DFT results

At the PBEsol on HSE06 geometries level, an N vacancy (charge -1; 3.4 Å into the GaN from the interface; nearest its centre are Ga at 1.8 Å, Ga at 1.9 Å and Ga at 1.9 Å) in a stack of SiO2 on (1-100)-oriented GaN (remark: atoms' shifts narrowly missed their lab check; one small model of the interface) shows an initial-state Ga 2p XPS shift produced by the defect at a single atomic site 1.8 Å from its center of -0.30 eV, an initial-state Ga 2p core-electron binding energy shift (ΔCEBE) induced by the defect on one atom lying 1.9 Å from its centre, the lower in value of 2 classes at that radius of -0.53 eV, a defect-induced initial-state Ga 2p binding-energy shift averaged over 2 atoms 1.9 Å from the defect center (higher-valued of 2 site types at that distance) of -0.43 eV, an initial-state N 1s XPS shift produced by the defect at a single atomic site 3.0 Å from its center of -0.26 eV, a defect-induced initial-state N 1s binding-energy shift averaged over 4 atoms 3.1 Å from the defect center of -0.28 eV and an initial-state Ga 2p XPS shift produced by the defect at a single atomic site 3.2 Å from its center of -0.44 eV.

According to PBEsol on HSE06 geometries, an O vacancy with added F (charge +1; 3.5 Å into the amorphous InGaZnO4 from the interface; nearest its centre are F at 0.0 Å, Ga at 2.1 Å and Zn at 2.1 Å) in a stack of a-SiO2 on a-InGaZnO4 (model 2) (remark: atoms' shifts narrowly missed their lab check; one small model of the interface) has an initial-state Ga 2p XPS shift produced by the defect at a single atomic site 2.1 Å from its center of 0.59 eV, an initial-state Zn 2p XPS shift produced by the defect at a single atomic site 2.1 Å from its center of 0.66 eV, an initial-state In 3d XPS shift produced by the defect at a single atomic site 2.2 Å from its center of 0.61 eV, an initial-state O 1s core-electron binding energy shift (ΔCEBE) induced by the defect on one atom lying 2.9 Å from its centre, the lower in value of 2 classes at that radius of 0.31 eV, an initial-state contribution to the defect-induced O 1s binding-energy shift ΔE_B of an individual atom 2.9 Å from the defect center (algebraically higher of 2 distinct shifts at that distance) of 0.47 eV and an initial-state O 1s core-electron binding energy shift (ΔCEBE) induced by the defect on one atom lying 3.0 Å from its centre, the lower in value of 2 classes at that radius of 0.30 eV.